Calculated properties

Calculations on C bound to the Mo vacancy in MoN [Pnma] (1-fold N-coordinated C, matrix N moved away from the lattice positions) with PBEsol on rescaled r2SCAN geometries (remark: not checked against measurements) yield a binding energy Eb between the vacancy and the C interstitial (zero-point vibrations omitted, positive if binding is favourable) of 0.84 eV and an energy released when the vacancy captures an interstitial C atom (positive if exothermic, with r²SCAN zero-point correction) of 0.83 eV. Calculations on C trapped at a vacancy of Nb in NbSi2 [P6222] (C next to 4 Si) with RPBE on rescaled r2SCAN geometries (remark: not checked against measurements) yield a binding energy Eb between the vacancy and the C interstitial (zero-point vibrations omitted, positive if binding is favourable) of 0.93 eV and an energy released when the vacancy captures an interstitial C atom (positive if exothermic, with r²SCAN zero-point correction) of 0.92 eV. Calculations on C bound to the N vacancy in WN [Pm-3m] (C coordinated by 4 W) with r2SCAN+rVV10 on rescaled r2SCAN geometries (remark: not checked against measurements) yield a binding energy Eb between the vacancy and the C interstitial (zero-point vibrations omitted, positive if binding is favourable) of 1.13 eV and an energy released when the vacancy captures an interstitial C atom (positive if exothermic, with r²SCAN zero-point correction) of 1.12 eV. With RPBE on rescaled r2SCAN geometries, we obtain for C bound to the Ta vacancy in TaB2 [P6/mmm] (3-fold B-coordinated C, matrix B moved away from the lattice positions) (remark: not checked against measurements; the real crystal is probably full of vacancies, unlike this ideal one) a binding energy Eb between the vacancy and the C interstitial (zero-point vibrations omitted, positive if binding is favourable) of 0.91 eV and an energy released when the vacancy captures an interstitial C atom (positive if exothermic, with r²SCAN zero-point correction) of 0.92 eV.